Simulation summary

* a free-standing (100) film of 3 cation layers cut from antipolar orthorhombic (Pbca) ZrO2, indexed on a 10.1 × 5.3 × 5.1 Å cell, bare: HSE06 on r2SCAN+rVV10 geometries (remark: this method missed its lab check; it may have no barrier to the lower form; only metastable; the k-mesh can miss a band edge) IP (bulk VBM, higher-vacuum-level side) 8.70 eV, depth of the bulk valence band maximum below the lower of the two surface vacuum levels 8.33 eV
* freestanding (100)-oriented monoclinic Hf0.5Zr0.5O2 (P21/c) thin film with a thickness of 6 cation layers, alternating Hf/Zr layers, coverage of 1 HCl per 27 Å² surface cell on each side: r2SCAN+rVV10 (remark: not checked against measurements; sensitive to the arrangement of H; the k-mesh can miss a band edge) ionization potential (IP) at the face with the higher vacuum level 8.28 eV, ionisation energy on the lower-vacuum-level side 8.24 eV, E_vac − E_CBM at the surface with the higher vacuum level 4.36 eV, lower-vacuum-level-side electron affinity 4.32 eV, calculated bandgap (counting any surface states) 3.9 eV
* freestanding (010)-oriented monoclinic HfO2 (P21/c) thin film with a thickness of 3 cation layers, bare surfaces: HSE06 on r2SCAN+rVV10 geometries (remark: this method missed its lab check; it may have no barrier to the lower form; only metastable; the k-mesh can miss a band edge) IE from the bulk valence band edge (two-face mean) 8.90 eV